With r2SCAN, we obtain for PdCd3 [Pm-3m] (on the lattice of PdAu3) (remark: doubtful) a density of states within about 0.2 eV of the Fermi level of 0.281 states/eV per atom.
Calculations on Ba1 Cl1 Mg1 P1 [P4/nmm] (on the lattice of BaMgAsCl) with PBEsol yield a density of states within about 0.2 eV of the Fermi level of 0.112 states/eV per atom.